- Zr10Ga3Bi3 [P-62m, hexagonal], neutral V_Ga, relative to the pure elements, supercell of 32 atoms: DFT (r2SCAN) formation energy 3.83 eV
- Ga2Al2BAs5 [Cm], neutral Al-on-As antisite (site 4 of 5), 30-atom cell, from the pure elements: hybrid DFT (HSE06) (remark: doubtful: it includes the strain energy of another functional's geometry) formation energy 3.21 eV
- PdAu3 [P6_3/mmc, hexagonal]: PBEsol+DMFT largest lasting moment of a d shell in the paramagnet 0.015 μB, largest instantaneous moment of a d shell 0.624 μB, mass enhancement of the quasiparticles 1.014
- HgC4N2H4Br2 [C2/m, monoclinic], neutral V_H, 26-atom supercell: rVV10 net spin moment of the cell 1 μB, largest spin moment on one atom 0.277 μB